Simulation summary

With r2SCAN+rVV10, we obtain for an unsupported 6-cation-layer Hf0.5Zr0.5O2 (010) slab cleaved from the centrosymmetric orthorhombic Pbcn phase (indexed on a 4.9 × 5.7 × 5.2 Å cell, Hf and Zr in alternate planes, with 1 H2O taken up on each face per 26 Å² cell) (remark: not checked against measurements; it may have no barrier to the lower form; sensitive to the arrangement of H; only metastable) an absolute value of the vacuum-level discontinuity across the film of 0.39 eV and a Δ(E_vac − E_VBM) relative to the bare film (bulk VBM, mean of the two faces) of -0.19 eV.

Calculations on an m-ZrO2 (-101) slab in vacuum (P21/c, 8 cation layers) (with 1 H2O taken up on each face per 35 Å² cell) with LDA on r2SCAN+rVV10 geometries (remark: not checked against measurements; sensitive to the arrangement of H) yield an absolute value of the vacuum-level discontinuity across the film of 0.00 eV.

With HSE06 on r2SCAN+rVV10 geometries, we obtain for a freestanding (110)-oriented HfO2 thin film 8 cation layers thick, cut from the ferroelectric orthorhombic Pca2_1 phase (polar axis c, with 3 × (O replaced by NH) on each face per 36 Å² cell) (remark: not checked against measurements; sensitive to the arrangement of H) an absolute value of the vacuum-level discontinuity across the film of 0.00 eV and a Δ(E_vac − E_VBM) relative to the bare film (bulk VBM, mean of the two faces) of -0.05 eV.